transition-state theory on HSE06-D3(BJ)//r²SCAN+rVV10 with a CCSD(T) cluster correction gives the reaction O-AlMe2* + H2O2 → O-AlMe(OOH)* + CH4 (co-reactant's ligand exchange; following O-H* + AlMe3 → O-AlMe2* + CH4; the grafted Al is bonded to one O and one OH of the surface) on (101) face of α-cristobalite (SiO₂) bearing 4.9 single silanols (≡Si–OH) per square nanometre (in-plane supercell area of 1.63 nm²) (remark: r2SCAN+rVV10 missed its lab check on barriers) a log_10 r for barrier crossing from the gas phase (r in s⁻¹ per unoccupied site, p = 1 Torr, T = 100 °C) of -0.9, a log_10 r for barrier crossing from the gas phase (r in s⁻¹ per unoccupied site, p = 1 Torr, T = 200 °C) of -0.4, a log_10 r for barrier crossing from the gas phase (r in s⁻¹ per unoccupied site, p = 1 Torr, T = 300 °C) of 0.0, a log_10 r for barrier crossing from the gas phase (r in s⁻¹ per unoccupied site, p = 1 Torr, T = 400 °C) of 0.2, a base-10 logarithm of the forward reaction rate constant (s⁻¹) from the adsorbed complex at 100 °C of 0.1 and a base-10 logarithm of the forward reaction rate constant (s⁻¹) from the adsorbed complex at 200 °C of 2.7.
transition-state theory on ωB97M-V//r²SCAN+rVV10 with a CCSD(T) cluster correction gives the reaction SiH3CH3(g) + H* → SiH2CH3* + H2(g) (exchange with a surface group; the two bonds swap partners) at a surface Si atom on H-passivated Si(111) (A = 1.15 nm² per surface cell) (remark: not checked against measurements) a lg(r/s⁻¹) per free surface site, gas → TS, 1 Torr, 400 °C of -16.8, a lg(r/s⁻¹) per free surface site, gas → TS, 1 Torr, 600 °C of -12.2, a lg(r/s⁻¹) per free surface site, gas → TS, 1 Torr, 800 °C of -9.4, a lg(r/s⁻¹) per free surface site, gas → TS, 1 Torr, 1000 °C of -7.3 and a log10 of the surface reaction rate constant in s⁻¹, starting from the adsorbed state, at 400 °C of -8.4.
transition-state theory on RPBE//r²SCAN+rVV10 gives the reaction SiHCl3(g) → SiCl3* + H* (dissociative adsorption; SiCl3 goes to the Ge rest atom and H to the Ge adatom) at an adatom and the nearest rest atom (bare Ge and bare Ge) on clean Ge(111)-2×2 adatom surface (A = 1.66 nm² per surface cell) (remark: r2SCAN+rVV10 missed its lab check on barriers) a lg(r/s⁻¹) per free surface site, gas → TS, 1 Torr, 300 °C of -8.5, a lg(r/s⁻¹) per free surface site, gas → TS, 1 Torr, 400 °C of -7.0 and a lg(r/s⁻¹) per free surface site, gas → TS, 1 Torr, 500 °C of -6.0.